Computed values

formula, space group, case, method, remark, result, measured
CuGa3Pd4Sr2, P-4m2, "palladium-site zinc (site 1 of 3), 25% Zn substitution", hybrid DFT (HSE06), -, DOS within ~0.4 eV of EF 0.367 states/eV per atom, -
Li2RaSnSe4, I-42m, "(100) surface, 10.7 Å film", hybrid DFT (HSE06), -, calculated lowest direct bandgap 2.903 eV, -
Mg3Pd2PtY3, P-62m, -, PET-OMat-S (machine-learned potential), -, C44 32.28 GPa; Poisson's ratio (Voigt–Reuss–Hill average) 0.358; polycrystalline longitudinal elastic wave velocity vl 4.042 km s⁻¹; polycrystalline shear wave velocity 1.901 km s⁻¹; θD^el 228.1 K, -
WPd4Au, Pmmm, "(110) surface, 6.8 Å film", MS-PBEl, -, E_vac − EF 5.02 eV, -
keithconnite (Pd20Te7), -, "palladium-site bismuth (site 3 of 4), substituted fraction x = 1/20", PET-MAD-S 1.6 (machine-learned potential), -, substitution energy 1.07 eV, -
NbRh5, Cmmm, "(100) surface, film 3.8 angstroms in thickness", DFT (r2SCAN), -, E_vac − EF 4.78 eV, -
β-B2CaH8, P42/m, "neutral vacancy on the hydrogen sublattice (site 3 of 3), 44 atoms per supercell", DFT (r2SCAN), -, total spin magnetic moment of the cell 1 Bohr magnetons; largest local spin magnetic moment μ_spin 0.131 Bohr magnetons, -
wolframite-type InO4Ta, -, "(001) surface, film 7.8 angstroms in thickness", TPSS, -, calculated energy gap 2.87 eV, -
C7GeSi8, F-43m, "carbon-site phosphorus (site 2 of 2), substituted fraction x = 1/28", rMS-RPBEl, doubtful: it includes the strain energy of another functional's geometry, substitution energy 0.56 eV, -
NiAs-type CuSn, P63/mmc, -, DFT (PBEsol), -, DOS within ~0.4 eV of EF 0.314 states/eV per atom, -
ordered Zr0.75Ti0.25N, I4/mmm, "nitrogen-site oxygen (next to 1 Ti and 5 Zr), substituted fraction x = 1/16", DFT (r2SCAN), -, DOS within ~0.4 eV of EF 0.398 states/eV per atom, -
AuGeLaZn2, I4mm, "(100) surface, film 6.3 angstroms in thickness", DFT (r2SCAN), -, DOS within ~0.2 eV of EF 0.468 states/eV per atom, -
Pd6YZn5, Cmmm, "(010) surface, film 18.5 angstroms in thickness", DFT (PBEsol), -, calculated energy gap 0.00 eV, -
chalcopyrite As2CdSi, -, "cadmium-site zirconium, substituted fraction x = 1/8", DFT (PBEsol), -, total spin magnetic moment of the cell 1.926 Bohr magnetons; largest local spin magnetic moment μ_spin 0.724 Bohr magnetons, -
Bi3S4Sb3Te5, P1, "bismuth-site magnesium (next to 3 S and 3 Te), substituted fraction x = 1/6", optB88-vdW, -, calculated widest band gap in the vicinity of the Fermi level 0.481 eV; calculated electronic gap between occupied and empty levels 0.000 eV, -
La3Pt2RhSn3, P31m, "neutral interstitial platinum, 27 atoms per supercell", DFT (PBEsol), -, DOS within ~0.4 eV of EF 0.437 states/eV per atom, -
ordered In0.8Ga0.2P0.2Sb0.8, Cm, "(010) surface, film 8.9 angstroms in thickness", DFT (PBEsol), -, surface formation energy 0.46 J m⁻², -
beta-Ba2O4Ti, -, "barium-site lutetium (8-fold site), substituted fraction x = 1/8", DFT (r2SCAN), -, substitution energy 0.49 eV, -
Pt5Zr3, P4/mmm, "zirconium-site hafnium (14-fold site), substituted fraction x = 1/12", SOGGA, doubtful: it includes the strain energy of another functional's geometry, substitution energy -0.18 eV, -
rutile MoO2, P42/mnm, -, DFT (PBEsol), -, magnetic moment 0.62 μB per atom, -
CaNRhSi, P4/nmm, "neutral vacancy on the silicon sublattice, 32 atoms per supercell", hybrid DFT (HSE06), -, DOS within ~0.4 eV of EF 0.097 states/eV per atom, -
CSb2Ti4, -, "(001) slab, with a thickness of about 14 Å, orientation given in the ordered crystal's own axes", DFT (PBEsol), -, DOS within ~0.2 eV of EF 0.983 states/eV per atom, -
Ag4CaPd2, I4/mmm, -, DFT (LDA), -, DOS within ~0.4 eV of EF 0.340 states/eV per atom, -
AlPd, P213, -, optB88-vdW, doubtful: it includes the strain energy of another functional's geometry, E_form -0.89 eV atom⁻¹, "AlPd (phase not stated): formation enthalpy -185 kJ/mol, or -0.958 eV/atom"